Relaxed structures from a DFT study of interstitial O near the interface of amorphous HfO2 on amorphous InGaZn4O7

They can include metastable forms and reference structures, such as a clean host or a free molecule. Learned potentials proposed many of the starting structures, and made any amorphous part.

A periodic cell (Ga11Hf40In11O158Zn44, charge -2), relaxed in r2SCAN:
264
Lattice="11 0 0 0 11 0 0 0 26.5684" pbc="T T T"
O 4.389 8.61 0.077
O 10.93 7.131 0.542
O 2.959 6.435 0.626
In 1.52 2.503 0.91
O 6.739 8.989 0.934
O 9.68 9.516 0.893
Zn 7.301 7.114 1.131
Zn 0.125 10.8 1.09
O 6.14 5.553 1.281
O 1.274 4.491 1.387
Zn 2.878 8.356 1.404
O 1.88 9.971 1.36
Zn 5.63 1.88 1.634
In 7.942 10.552 1.622
O 5.12 10.994 1.567
O 10.762 1.59 1.981
Zn 4.343 5.804 2.015
Zn 10.121 7.952 2.209
O 7.65 1.506 2.275
Zn 3.274 10.986 2.342
O 2.592 1.812 2.563
O 5.038 3.486 2.561
O 8.785 4.132 2.623
Zn 5.551 9.111 2.556
Zn 6.79 4.337 2.697
Ga 9.188 2.371 2.766
O 8.387 7.254 2.756
O 4.225 7.774 2.779
Zn 1.375 5.265 3.119
O 0.052 6.592 3.604
O 7.07 9.923 3.59
Zn 0.84 1.85 3.685
O 3.318 5.48 3.694
O 10.243 9.215 3.93
In 3.558 3.197 4.023
In 8.98 5.723 4.087
O 3.986 10.484 4.142
O 1.336 3.648 4.19
Zn 5.824 0.145 4.441
O 9.792 1.86 4.493
Ga 3.638 7.159 4.514
O 7.048 4.876 4.577
O 2.195 8.414 4.635
Zn 8.263 8.785 4.617
Ga 0.409 7.996 4.763
O 5.309 1.968 4.852
Zn 10.222 10.966 4.867
O 1.23 0.362 5.006
Ga 2.771 10.08 5.44
Zn 6.499 3.301 5.452
O 5.111 7.403 5.565
O 8.202 7.188 5.686
Zn 0.919 4.672 5.822
O 9.928 4.955 5.837
O 3.028 2.822 6.095
Zn 9.562 3.019 6.114
Zn 6.466 6.102 6.053
O 8.896 10.309 6.14
O 2.276 5.925 6.417
Ga 1.472 1.566 6.5
O 5.983 10.787 6.457
Zn 4.564 1.504 6.618
O 0.053 7.891 6.551
O 7.78 2.373 6.797
O 5.415 4.448 6.827
Zn 5.369 8.909 6.757
Ga 7.672 0.441 6.922
O 0.399 3.02 6.926
O 2.914 0.451 6.994
O 3.34 9.045 7.021
Zn 3.486 4.554 7.071
In 9.443 6.58 7.302
Zn 10.398 9.58 7.417
O 0.147 0.434 7.522
Zn 2.068 7.489 7.608
O 7.653 5.479 8.018
In 6.586 3.615 8.393
O 6.336 8.284 8.394
Ga 2.695 10.274 8.445
O 5.144 2.002 8.463
O 7.703 0.25 8.749
Zn 0.627 3.916 8.669
O 10.684 5.602 8.738
O 1.261 9.134 8.727
O 9.397 8.403 8.761
O 2.602 4.068 8.909
O 3.258 7.113 9.216
Ga 0.272 0.944 9.269
Zn 3.351 2.342 9.304
Zn 5.767 0.485 9.485
Zn 4.659 8.335 9.532
O 2.114 0.797 9.634
In 6.741 6.429 9.611
O 4.21 10.231 9.626
O 10.72 2.594 9.788
In 7.717 9.323 9.791
O 5.353 4.863 10.04
In 10.925 8.945 10.322
Zn 8.285 1.325 10.408
O 7.378 3.093 10.4
In 3.302 5.467 10.407
O 10.183 10.933 10.356
Ga 10.277 5.918 10.465
O 8.432 6.121 10.912
O 6.107 7.967 10.911
O 4.09 2.084 11.109
O 6.883 10.988 11.066
O 0.478 7.129 11.157
Zn 5.61 3.341 11.373
O 8.951 8.913 11.517
In 3.388 10.986 11.515
Zn 8.434 4.245 11.621
Zn 10.803 2.603 11.716
O 10.425 4.537 11.714
O 1.659 9.788 11.893
O 2.285 4.593 12.06
Zn 2.12 7.917 12.112
O 3.764 6.819 12.213
Zn 9.48 10.666 12.226
O 9.094 1.61 12.286
Zn 2.739 2.683 12.407
Zn 8.317 7.403 12.539
Ga 5.195 7.933 12.599
O 4.738 9.725 12.608
Zn 6.419 10.766 12.919
O 1.024 1.816 12.968
Zn 0.583 5.465 13.034
O 5.17 4.002 13.176
O 3.714 0.924 13.489
O 6.58 7.035 13.46
O 8.194 4.106 13.558
Zn 3.518 5.17 13.571
Zn 1.101 10.864 13.668
O 6.556 1.607 13.785
O 1.418 7.139 13.763
Ga 8.285 2.274 13.859
O 9.56 6.679 13.887
O 10.249 9.988 13.87
Zn 6.5 5.092 13.977
Zn 10.777 8.131 14.307
O 7.191 9.599 14.292
O 2.965 3.222 14.383
O 10.955 4.283 14.625
Zn 4.111 10.261 14.608
Hf 4.817 2.24 14.668
O 4.547 8.229 14.768
O 2.202 9.735 14.886
Hf 1.152 2.702 14.975
O 9.331 1.53 15.18
Hf 9.297 5.26 15.327
O 3.127 5.762 15.43
Hf 2.598 7.718 15.409
Hf 8.775 10.331 15.367
Hf 6.537 7.848 15.548
O 1.002 0.872 15.608
O 7.28 5.891 15.623
O 4.792 0.702 16.032
O 5.112 3.767 16.04
O 8.492 8.354 16.123
O 8.212 3.755 16.225
O 0.666 7.935 16.153
O 7.564 0.454 16.555
O 10.28 9.997 16.622
O 1.85 3.317 16.802
Hf 1.334 10.282 16.861
O 5.397 6.574 17.023
O 5.904 9.108 17.038
Hf 3.401 4.641 17.11
O 9.829 6.024 17.108
Hf 8.744 2.07 17.226
O 2.917 8.78 17.187
Hf 6.616 4.714 17.374
Hf 10.13 8.027 17.472
Hf 5.862 0.078 17.675
O 1.964 0.697 18.09
O 10.264 3.514 18.054
Hf 4.481 7.933 18.191
O 10.166 1.028 18.298
O 7.251 2.858 18.329
O 2.982 6.232 18.314
Hf 0.919 2.302 18.515
O 4.896 4.278 18.499
O 7.698 5.807 18.73
O 0.364 9.383 18.65
O 8.77 8.666 18.919
O 7.498 0.293 19.024
O 4.719 9.894 18.971
O 5.089 1.499 19.208
O 2.318 3.802 19.21
Hf 9.583 5.117 19.173
O 0.264 6.822 19.282
Hf 9.361 10.609 19.582
O 5.644 7.437 19.834
Hf 4.19 3.234 20.082
Hf 1.835 5.673 20.077
Hf 7.216 2.002 20.336
Hf 7.67 7.705 20.308
O 8.665 3.641 20.365
Hf 1.082 8.795 20.392
O 0.644 1.994 20.516
O 2.752 7.571 20.614
O 2.398 10.325 20.607
Hf 4.358 10.984 20.567
O 10.961 4.67 20.718
O 8.992 1.132 20.851
O 8.978 6.404 20.938
O 5.893 3.429 21.106
O 10.882 10.356 21.063
O 3.341 1.682 21.203
O 3.551 4.981 21.191
O 8.356 9.522 21.282
O 6.162 0.532 21.434
Hf 10.028 2.754 21.564
Hf 4.691 7.388 21.674
Hf 1.588 0.739 21.885
O 4.715 9.455 21.892
O 10.966 7.989 22.049
O 6.71 7.999 22.167
O 1.399 5.934 22.305
Hf 10.207 5.911 22.486
O 7.84 2.556 22.647
O 5.743 5.886 22.6
Hf 6.599 10.052 22.729
O 1.699 3.203 22.943
Hf 9.907 9.882 22.874
O 10.83 1.158 22.955
Hf 6.527 4.077 22.983
Hf 2.915 4.636 23.126
O 1.599 9.728 23.05
O 10.281 3.962 23.178
O 3.58 7.326 23.367
O 8.263 5.502 23.454
Hf 1.543 7.706 23.468
O 8.291 10.914 23.535
O 4.605 3.484 23.634
O 2.356 0.977 23.827
O 8.848 8.282 23.777
Hf 7.109 7.102 24.105
O 5.728 0.62 24.225
Hf 0.523 2.454 24.532
O 10.938 6.742 24.462
O 6.087 8.927 24.507
Hf 7.739 1.497 24.676
O 2.435 5.68 24.806
O 10.754 9.716 24.782
Hf 4.061 1.887 24.881
Zn 9.123 4.145 24.884
O 7.17 3.57 24.969
O 9.533 2.102 25.108
Hf 1.842 10.42 25.082
O 5.602 6.096 25.21
O 2.113 8.379 25.304
Hf 3.912 7.128 25.472
O 2.39 2.92 25.602
O 10.962 4.139 25.679
Hf 9.83 8.133 25.677
O 3.676 0.035 25.773
O 8.157 7.051 25.917
O 0.815 0.903 26.076
Hf 5.562 10.192 26.102
O 7.33 0.324 26.278
Zn 5.918 4.388 26.279
O 5.114 2.585 26.407
Hf 1.069 5.667 26.363

A periodic cell (Ga11Hf40In11O158Zn44, charge -2), relaxed in r2SCAN:
264
Lattice="11 0 0 0 11 0 0 0 26.5684" pbc="T T T"
O 4.38 8.609 0.068
O 10.915 7.125 0.536
O 2.952 6.431 0.622
In 1.437 2.573 0.829
O 9.684 9.505 0.871
O 6.724 8.96 0.952
Zn 7.284 7.093 1.133
Zn 0.122 10.797 1.078
O 6.163 5.49 1.298
O 1.89 9.963 1.262
O 1.224 4.535 1.414
Zn 2.9 8.351 1.446
O 5.179 0.001 1.486
Zn 5.775 1.844 1.544
In 7.949 10.5 1.629
O 10.837 1.577 2.023
Zn 4.399 5.877 1.991
Zn 3.31 0.06 2.118
Zn 10.104 7.894 2.198
O 7.754 1.454 2.303
O 2.642 1.869 2.335
Zn 5.5 9.158 2.596
O 5.255 3.289 2.67
O 8.856 4.099 2.697
Zn 6.867 4.334 2.738
Ga 9.269 2.342 2.797
O 8.37 7.191 2.755
O 4.259 7.73 2.787
Zn 1.459 5.314 3.139
O 3.442 5.405 3.638
O 0.089 6.608 3.63
O 7.036 9.962 3.613
Zn 0.955 1.907 3.719
O 10.162 9.166 3.83
In 3.579 3.059 3.892
O 4.042 10.396 3.906
In 9.046 5.721 4.122
O 1.532 3.714 4.248
Zn 5.752 0.224 4.425
O 9.967 1.836 4.518
Ga 3.631 7.061 4.55
O 2.244 8.349 4.523
O 7.09 4.876 4.633
Zn 8.216 8.78 4.604
Ga 0.432 8.099 4.746
Zn 10.155 10.909 4.738
O 2.334 1.281 4.99
O 5.098 2.03 5.08
Ga 2.673 10.155 5.139
Zn 6.4 3.351 5.481
O 0.854 10.402 5.643
O 8.248 7.193 5.684
O 5.062 7.389 5.667
Zn 1.034 4.717 5.86
O 10.024 4.951 5.861
Zn 9.647 3.032 6.139
Zn 6.518 6.149 6.069
O 8.874 10.32 6.11
O 2.397 6.069 6.293
O 6.013 10.84 6.418
Ga 1.267 1.268 6.546
O 0.103 7.833 6.543
O 7.819 2.405 6.746
Zn 5.337 8.985 6.718
Zn 4.627 1.279 6.792
Ga 7.718 0.478 6.931
O 0.554 2.996 6.874
O 5.382 4.516 6.897
O 3.359 9.532 6.868
In 9.492 6.591 7.31
Zn 10.483 9.638 7.284
Zn 3.715 5.277 7.471
Zn 2.01 7.679 7.465
O 2.867 1.134 7.591
O 0.006 0.51 7.754
O 7.677 5.503 7.999
O 6.373 8.332 8.331
In 6.642 3.631 8.395
O 5.27 2.028 8.521
Ga 2.703 10.453 8.479
Zn 0.676 3.884 8.637
O 10.698 5.562 8.734
O 9.466 8.445 8.712
O 1.412 9.143 8.739
O 7.707 0.282 8.755
O 2.641 4.152 8.908
O 3.494 6.926 8.854
Zn 3.322 2.344 9.226
Zn 4.668 8.359 9.419
Ga 0.266 0.992 9.477
Zn 5.772 0.531 9.608
In 6.758 6.456 9.588
O 4.216 10.239 9.631
In 7.767 9.348 9.736
O 2.036 0.743 9.949
O 10.736 2.675 9.861
O 5.366 4.912 10.059
In 10.952 8.969 10.271
Zn 8.292 1.346 10.432
O 7.396 3.119 10.418
In 3.307 5.521 10.436
O 10.122 10.924 10.419
Ga 10.31 5.914 10.46
O 6.075 7.993 10.843
O 8.451 6.131 10.883
O 4.086 2.113 11.065
O 0.554 7.137 11.056
O 6.927 10.979 11.1
Zn 5.588 3.363 11.345
O 8.949 8.876 11.487
In 3.332 10.981 11.544
Zn 8.429 4.277 11.633
Zn 10.778 2.657 11.796
O 10.42 4.587 11.765
O 1.591 9.776 11.952
O 2.292 4.612 12.082
O 3.724 6.883 12.122
Zn 2.066 7.938 12.167
Zn 9.422 10.63 12.247
O 9.094 1.615 12.315
Zn 2.737 2.682 12.379
Zn 8.311 7.392 12.524
Ga 5.192 7.948 12.526
O 4.721 9.73 12.604
Zn 6.394 10.777 12.935
O 1.024 1.83 12.989
Zn 0.594 5.451 13.078
O 5.156 4.012 13.171
O 6.55 7.044 13.421
O 3.717 0.927 13.481
O 8.184 4.115 13.568
Zn 3.503 5.133 13.604
Zn 1.054 10.861 13.684
O 6.546 1.613 13.798
O 1.389 7.122 13.788
Ga 8.273 2.28 13.872
O 9.535 6.684 13.892
O 10.207 9.981 13.889
Zn 6.484 5.101 13.967
Zn 10.747 8.13 14.33
O 7.16 9.598 14.302
O 2.955 3.213 14.383
O 10.941 4.277 14.646
Zn 4.089 10.258 14.611
Hf 4.805 2.24 14.675
O 4.517 8.223 14.774
O 2.183 9.732 14.896
Hf 1.143 2.695 14.986
O 9.317 1.536 15.197
Hf 9.275 5.26 15.327
O 3.112 5.759 15.436
Hf 2.584 7.718 15.427
Hf 8.745 10.329 15.383
Hf 6.508 7.853 15.532
O 0.979 0.863 15.615
O 7.256 5.898 15.609
O 4.769 0.698 16.033
O 5.1 3.767 16.046
O 8.469 8.351 16.124
O 8.193 3.763 16.234
O 0.646 7.948 16.162
O 7.536 0.467 16.553
O 10.249 9.998 16.638
O 1.853 3.307 16.809
Hf 1.31 10.273 16.868
O 5.379 6.565 17.024
O 5.886 9.103 17.032
Hf 3.393 4.638 17.124
O 9.811 6.023 17.107
Hf 8.733 2.072 17.233
O 2.897 8.771 17.203
Hf 6.603 4.717 17.377
Hf 10.103 8.023 17.474
Hf 5.845 0.075 17.677
O 1.953 0.683 18.093
O 10.259 3.512 18.052
Hf 4.472 7.925 18.195
O 10.156 1.027 18.298
O 7.24 2.862 18.337
O 2.972 6.227 18.324
Hf 0.911 2.292 18.514
O 4.889 4.273 18.508
O 7.689 5.813 18.737
O 0.343 9.373 18.655
O 8.751 8.659 18.919
O 7.492 0.289 19.017
O 4.716 9.882 18.975
O 5.079 1.487 19.207
O 2.314 3.793 19.216
Hf 9.579 5.112 19.176
O 0.256 6.806 19.286
Hf 9.356 10.599 19.579
O 5.628 7.416 19.834
Hf 4.184 3.221 20.088
Hf 1.825 5.658 20.091
Hf 7.213 1.992 20.336
Hf 7.658 7.68 20.298
O 8.662 3.634 20.366
Hf 1.074 8.781 20.392
O 0.636 1.975 20.508
O 2.738 7.553 20.634
O 2.395 10.308 20.612
Hf 4.356 10.969 20.572
O 10.954 4.656 20.72
O 8.991 1.124 20.843
O 8.974 6.392 20.941
O 5.891 3.421 21.102
O 10.875 10.339 21.06
O 3.341 1.665 21.204
O 3.545 4.962 21.21
O 8.345 9.51 21.279
O 6.162 0.519 21.433
Hf 10.027 2.745 21.559
Hf 4.686 7.365 21.681
Hf 1.583 0.727 21.885
O 4.723 9.436 21.886
O 10.964 7.968 22.047
O 6.71 7.971 22.157
O 1.394 5.907 22.313
Hf 10.196 5.903 22.495
O 7.841 2.541 22.64
O 5.739 5.871 22.623
Hf 6.614 10.025 22.709
O 10.815 1.136 22.944
O 1.675 3.156 22.883
Hf 9.914 9.864 22.875
Hf 6.523 4.057 22.981
Hf 2.889 4.587 23.135
O 1.582 9.713 23.056
O 10.283 3.947 23.187
O 3.585 7.344 23.375
O 8.264 5.482 23.455
Hf 1.546 7.688 23.464
O 8.295 10.895 23.532
O 4.6 3.458 23.616
O 2.342 0.955 23.831
O 8.849 8.259 23.768
Hf 7.106 7.082 24.106
O 5.734 0.606 24.229
Hf 0.516 2.432 24.499
O 10.933 6.724 24.464
O 6.104 8.909 24.492
Hf 7.741 1.476 24.668
O 2.431 5.675 24.793
O 10.742 9.712 24.785
Hf 4.06 1.869 24.876
Zn 9.127 4.125 24.889
O 7.169 3.552 24.963
O 9.532 2.093 25.102
Hf 1.835 10.4 25.102
O 5.598 6.093 25.233
O 2.09 8.354 25.305
O 2.389 2.941 25.531
Hf 3.903 7.124 25.47
O 10.978 4.109 25.699
Hf 9.82 8.128 25.674
O 3.68 0.023 25.766
O 8.15 7.038 25.918
O 0.801 0.909 26.06
Hf 5.577 10.174 26.084
O 7.344 0.318 26.284
Zn 5.917 4.377 26.269
O 5.106 2.59 26.395
Hf 1.066 5.681 26.359

A periodic cell (Ga11Hf40In11O158Zn44), relaxed in r2SCAN:
264
Lattice="11 0 0 0 11 0 0 0 26.5684" pbc="T T T"
O 4.374 8.607 0.126
O 10.923 7.112 0.543
O 2.933 6.474 0.651
In 1.46 2.532 0.799
O 6.754 8.969 0.911
O 9.711 9.501 0.863
Zn 7.307 7.102 1.098
Zn 0.16 10.785 1.061
O 6.172 5.52 1.295
Zn 5.853 1.787 1.426
O 1.273 4.488 1.456
Zn 2.87 8.367 1.456
O 1.852 9.954 1.519
O 5.126 10.974 1.515
In 7.981 10.507 1.567
Zn 4.424 5.997 1.922
O 10.802 1.612 1.978
Zn 3.287 0.083 2.195
Zn 10.137 7.914 2.164
O 7.742 1.429 2.302
O 2.594 1.897 2.44
Zn 5.523 9.169 2.512
O 5.377 3.219 2.601
Ga 9.229 2.358 2.748
O 8.866 4.126 2.663
Zn 6.887 4.363 2.707
O 8.388 7.234 2.768
O 4.279 7.771 2.85
Zn 1.49 5.246 3.177
Zn 0.841 2.106 3.617
O 3.494 5.389 3.581
O 0.09 6.516 3.622
O 7.061 9.964 3.574
In 3.699 3.191 3.746
O 10.207 9.136 3.88
O 4.037 10.501 4.002
In 9.03 5.703 4.111
Zn 5.81 0.247 4.39
O 1.68 3.663 4.417
Zn 8.18 8.639 4.401
O 9.909 1.867 4.495
O 7.081 4.868 4.631
Ga 3.711 6.975 4.569
O 2.24 8.185 4.554
Ga 0.407 7.962 4.734
Zn 10.069 10.921 4.674
O 5.007 2.048 5.05
O 1.657 1.047 5.061
O 1.171 10.647 5.105
Ga 2.884 9.803 5.175
Zn 6.35 3.353 5.481
O 8.266 7.201 5.669
O 5.1 7.382 5.698
Zn 1.026 4.782 5.931
O 10.028 4.989 5.855
Zn 9.572 3.09 6.103
Zn 6.552 6.125 6.122
O 8.951 10.417 6.158
O 2.414 6.071 6.337
O 6.054 10.85 6.384
O 0.118 7.943 6.545
O 7.787 2.437 6.74
Zn 4.711 1.288 6.798
Ga 1.266 1.546 6.799
Zn 5.445 8.974 6.759
O 5.371 4.5 6.9
O 3.396 9.463 6.929
Ga 7.729 0.517 6.956
O 0.458 3.14 6.993
In 9.476 6.626 7.326
Zn 10.323 9.614 7.369
O 2.918 1.153 7.517
Zn 3.73 5.274 7.528
Zn 2.014 7.641 7.566
O 0.156 0.407 7.71
O 7.648 5.547 7.984
In 6.63 3.658 8.423
O 6.389 8.349 8.371
O 5.285 2.026 8.525
Ga 2.694 10.465 8.487
O 10.695 5.632 8.747
O 9.453 8.435 8.741
O 7.719 0.293 8.769
Zn 0.662 3.962 8.795
O 1.438 9.125 8.778
O 2.635 4.149 8.935
O 3.514 6.916 8.883
Zn 3.368 2.366 9.25
Ga 0.263 0.957 9.482
Zn 4.665 8.372 9.468
In 6.751 6.47 9.626
O 4.216 10.258 9.619
Zn 5.77 0.55 9.654
O 10.706 2.632 9.847
In 7.757 9.361 9.796
O 2.054 0.768 9.891
O 5.369 4.902 10.044
In 10.983 8.967 10.325
Zn 8.289 1.369 10.444
O 7.401 3.139 10.419
O 10.112 10.897 10.388
In 3.32 5.525 10.48
Ga 10.29 5.96 10.485
O 8.442 6.144 10.897
O 6.069 8.006 10.878
O 4.114 2.099 11.065
O 0.576 7.13 11.074
O 6.937 10.986 11.115
Zn 5.606 3.367 11.375
O 8.97 8.871 11.503
Zn 8.436 4.29 11.65
In 3.334 10.988 11.551
O 10.432 4.583 11.732
Zn 10.776 2.655 11.803
O 1.587 9.787 11.924
O 2.298 4.599 12.089
O 3.728 6.892 12.129
Zn 2.082 7.956 12.195
O 9.097 1.611 12.309
Zn 9.419 10.637 12.255
Zn 2.758 2.674 12.402
Zn 8.307 7.41 12.564
Ga 5.182 7.959 12.592
O 4.721 9.748 12.599
O 1.03 1.826 12.976
Zn 6.389 10.787 12.957
Zn 0.583 5.452 13.084
O 5.152 4.019 13.173
O 6.56 7.03 13.431
O 3.708 0.943 13.473
O 8.186 4.111 13.568
Zn 3.496 5.129 13.624
Zn 1.049 10.871 13.699
O 6.544 1.623 13.789
O 1.394 7.119 13.79
Ga 8.276 2.28 13.879
O 9.553 6.671 13.89
O 10.215 9.977 13.883
Zn 6.487 5.092 13.986
Zn 10.751 8.127 14.341
O 7.176 9.585 14.284
O 2.957 3.215 14.398
O 10.936 4.268 14.634
Zn 4.083 10.266 14.615
Hf 4.807 2.243 14.685
O 4.526 8.215 14.73
O 2.185 9.725 14.881
Hf 1.142 2.695 14.988
O 9.324 1.527 15.191
Hf 9.282 5.257 15.342
O 3.112 5.76 15.442
Hf 2.586 7.718 15.429
Hf 8.749 10.326 15.379
Hf 6.515 7.844 15.539
O 0.987 0.859 15.607
O 7.267 5.893 15.62
O 4.763 0.691 16.023
O 5.103 3.769 16.043
O 8.473 8.345 16.12
O 8.196 3.753 16.227
O 0.652 7.939 16.165
O 7.531 0.464 16.539
O 10.254 9.994 16.628
O 1.836 3.316 16.811
Hf 1.314 10.275 16.871
O 5.377 6.568 17.017
O 5.879 9.103 17.018
Hf 3.386 4.639 17.127
O 9.817 6.02 17.122
Hf 8.728 2.065 17.229
O 2.906 8.779 17.192
Hf 6.601 4.711 17.378
Hf 10.105 8.024 17.474
Hf 5.843 0.071 17.668
O 1.949 0.694 18.088
O 10.245 3.51 18.065
Hf 4.471 7.922 18.194
O 10.156 1.024 18.291
O 7.238 2.862 18.333
O 2.968 6.23 18.322
Hf 0.905 2.3 18.51
O 4.883 4.27 18.505
O 0.34 9.379 18.648
O 7.681 5.812 18.739
O 8.749 8.658 18.919
O 7.492 0.288 19.003
O 4.728 9.876 18.972
O 5.082 1.487 19.207
O 2.308 3.797 19.221
Hf 9.563 5.108 19.183
O 0.265 6.823 19.31
Hf 9.354 10.6 19.564
O 5.623 7.409 19.835
Hf 4.178 3.224 20.088
Hf 1.828 5.663 20.09
Hf 7.199 1.982 20.32
Hf 7.65 7.681 20.294
O 8.639 3.632 20.379
Hf 1.063 8.768 20.383
O 0.619 1.987 20.508
O 2.736 7.557 20.629
O 2.385 10.306 20.567
Hf 4.345 10.965 20.559
O 10.935 4.662 20.738
O 8.977 1.116 20.843
O 8.964 6.393 20.941
O 10.865 10.335 21.05
O 5.888 3.412 21.105
O 3.323 1.663 21.184
O 3.558 4.987 21.203
O 8.335 9.509 21.282
O 6.152 0.51 21.428
Hf 10.005 2.737 21.561
Hf 4.675 7.362 21.673
Hf 1.569 0.715 21.836
O 4.697 9.432 21.887
O 10.941 7.97 22.059
O 6.696 7.974 22.16
O 1.389 5.921 22.317
Hf 10.198 5.888 22.475
O 5.734 5.873 22.646
O 7.839 2.522 22.663
Hf 6.578 10.026 22.712
Hf 9.872 9.859 22.842
O 10.82 1.135 22.942
O 1.698 3.219 22.913
Hf 6.527 4.055 22.97
O 1.615 9.707 23.002
Hf 2.92 4.641 23.142
O 10.283 3.929 23.204
O 8.263 5.474 23.449
O 3.559 7.296 23.366
Hf 1.527 7.694 23.458
O 4.606 3.464 23.616
O 8.268 10.874 23.555
O 2.349 0.979 23.776
O 8.824 8.252 23.773
Hf 7.091 7.067 24.094
O 5.709 0.586 24.223
Hf 0.516 2.456 24.471
O 10.941 6.711 24.477
O 6.041 8.882 24.504
Hf 7.743 1.494 24.647
O 10.756 9.678 24.736
Hf 4.052 1.864 24.837
O 2.439 5.674 24.845
Zn 9.121 4.13 24.899
O 7.162 3.559 24.968
Hf 1.821 10.418 24.995
O 9.529 2.084 25.106
O 5.579 6.104 25.254
O 2.116 8.399 25.287
O 2.382 2.922 25.534
Hf 3.894 7.154 25.465
Hf 9.83 8.099 25.638
O 10.973 4.096 25.734
O 3.644 0.011 25.754
O 8.165 7.006 25.909
O 0.812 0.876 26.05
Hf 5.539 10.174 26.063
O 7.267 0.379 26.308
Zn 5.89 4.382 26.254
O 5.074 2.595 26.374
Hf 1.069 5.65 26.387
